Simulation summary

Compound, Case, Theory, Remark, Shortest nonbonded distance from adsorbate Si to surface S [Å], Largest change in Si-H bond length on adsorption [Å]
"SiH4 adsorbed on zinc-blende ZnS(110), with one H2S for each top Zn, a third of them split into SH and H", "coverage 0.82 per nm², intact", r2SCAN+rVV10, "the surface is metastable, as it has a lower form", 3.60, 0.004